| Crystal | Space group | Theory | Volume [Å³/atom] |
|---|---|---|---|
| B6NP5 | #25 | GFN1-xTB (tight binding) | 10.9 |